Simulation summary

compound	system	theory	q_IAO(most negative donor atom) [e]	most positive IAO partial charge among the hydrogen atoms [e]
C5H8NO4⁻(aq)	singlet, protonated at amine N; ligand, in any protonation state: L-glutamate	ωB97M-V/SMD//B3LYP-D4 with no outer waters	-0.76	0.368
C7H5NO4(aq)	singlet, protonated at carboxyl O ×2; ligand, in any protonation state: dipicolinate	ωB97M-V/SMD//B3LYP-D4 with no outer waters	-0.59	0.436
HS2O3⁻(aq)	singlet, protonated at S; ligand, in any protonation state: thiosulfate	ωB97M-V/SMD//B3LYP-D4 with no outer waters	-1.04	0.120
C5H9NO2(aq)	singlet, protonated at amine N; ligand, in any protonation state: L-prolinate	ωB97M-V/SMD//B3LYP-D4 with no outer waters	-0.75	0.379
C4H5NO2(aq)	singlet, protonated at amide N; ligand, in any protonation state: succinimidate	ωB97M-V/SMD//B3LYP-D4 with no outer waters	-0.59	0.362
aqueous H3NSO3	singlet, protonated at amide N; ligand, in any protonation state: sulfamate	ωB97M-V/SMD//B3LYP-D4 with no outer waters	-0.99	0.394